Calculated properties

1. O vacancy with added H and F near the interface of monoclinic HfO2(001) on amorphous SiO2, 0.2 Å into the monoclinic HfO2 from interface 1: TASK (remark: one site in one model; shallow levels aren't counted; includes a wider rearrangement of the stack) thermodynamically stable charge state at EF = E_VBM of monoclinic HfO2 2 e, stable charge with the Fermi level at the CBM of monoclinic HfO2 -2 e